First-principles data

Mn2Pd4SnSb (space group R-3m, rhombohedral), Cr(Mn) center, 1 in 8 | DFT-r2SCAN | ΔE_sub 0.64 eV
Y2CoIn8 (space group Cmmm), Hf substituting for Y, 1 in 6 | DFT-r2SCAN | a 6.427 angstrom | lattice constant b 6.445 angstrom | cell parameter along the c axis 12.01 angstrom | ⟨d⟩ from the doped site to its 12 NNs 3.179 angstrom | change in cell volume per atom -1.325 %
Sc3InO2 (space group Pmmn, orthorhombic), Cd(In) center, 1 in 4 | HSE12 | DOS within ~0.4 eV of EF 0.175 states/eV per atom
Pb5SnTe6 (space group C2/m, monoclinic) | DFT-HSE06 | theoretical Eg^dir 0.933 eV | reciprocal of the direction-averaged inverse hole effective mass 0.124 m_0
ZrS2IBr (space group P-1, triclinic), sheet, 2 layers | HSE06+D3 | electron affinity χ 4.32 eV
PbO (space group Pnma), sheet, 1 layer | BEEF-vdW | electron effective mass 0.34 m_0
BaMgAu2Al2 (space group P-3m1), (11-20) surface, 9.0 Å film | mBEEF (remark: doubtful: it includes the strain energy of another functional's geometry) | surface energy γ 0.84 J/m²
PtPdTe3Se (space group P3m1, trigonal) | rVV10 | V/N 25.0 Å3/atom
YIr2Si2 (space group P4/nmm, tetragonal), Zn(Si) center (5-fold site), 12.5% Zn | DFT-PBEsol | DOS within ~0.4 eV of EF 0.472 states/eV per atom
ordered Hg0.4Zn0.1Cd0.5S0.6Te0.4 (space group Cm, monoclinic) | SevenNet-0 (machine-learned potential) | polycrystalline shear modulus in the Voigt-Reuss-Hill approximation 10.80 GPa | Hill Young's modulus EH 29.77 GPa | highest Γ-point phonon frequency of the simulation cell 261.7 1/cm | Hg2Cd3S3Te2–Hg2Zn3S3Te2 mixing energy (R3m endmembers as reference) -6.741 meV/atom | νH 0.379 | polycrystalline longitudinal elastic wave velocity vl 3.044 km/s
HfP2O6F2 (space group P-3m1), sheet, 1 layer | r2SCAN+D3(BJ) | cleavage energy 0.26 J/m²
TaNi4Ga (space group C2/m, monoclinic) | optB88-vdW | DOS within ~0.2 eV of EF 0.555 states/eV per atom
Ta3B4 (space group Immm, orthorhombic), Mo(Ta) center (12-fold site), 1 in 15 | DFT-HSE06 | ΔE_sub 1.47 eV
ordered Mg3In0.75Ga0.25 (space group P4/mmm, tetragonal) | DFT-PBEsol | DOS within ~0.4 eV of EF 0.411 states/eV per atom
HfNi6Ge6 (10-11) (space group P6/mmm, hexagonal), 11.4 Å film | DFT-r2SCAN | DOS within ~0.2 eV of EF 0.686 states/eV per atom
Pd2Ag7 (space group P-31m), (0001) surface, 13.9 Å film | DFT-r2SCAN | work function φ 4.35 eV
Nb8Mo6IrRu (space group Fmmm) | DFT-r2SCAN | DOS within ~0.4 eV of EF 0.564 states/eV per atom | Nb4Mo3Ru–Nb4Mo3Ir mixing energy (Pmmm endmembers as reference) -1.955 meV/atom
AuAl (space group Cmcm, orthorhombic), In(Al) center, 1 in 12 | r2SCAN+SOC | ΔE_sub 0.53 eV
In5AlSb6 (space group P3m1), neutral Li interstitial, 36-atom cell | PBE0 (remark: doubtful) | total spin magnetic moment of the cell 0.000 Bohr magnetons | maximum site-projected spin moment 0.000 Bohr magnetons
ordered MoSSe0.5Te0.5 (space group C2/m, monoclinic), sheet, 1 layer | TASK | reciprocal of the direction-averaged inverse hole effective mass 0.624 m_0
ScHfN2 (space group R-3m, rhombohedral), Va(Hf) (q = 0) center, 28-atom cell | DFT-HSE06 | DOS within ~0.4 eV of EF 0.129 states/eV per atom
Ti3Mo2Pt (space group P4/mmm, tetragonal) | BEEF-vdW | theoretical band gap 0.00 eV
MnIr2Al4, (0001) film, about 13 Å thick (on the ordered crystal's own axes) | r2SCAN+SOC | net spin moment 0.46 Bohr magnetons per atom
BaOsF6 (space group R-3m, rhombohedral) | DFT-PBEsol (remark: without LO-TO splitting) | highest Γ-point phonon frequency 621 1/cm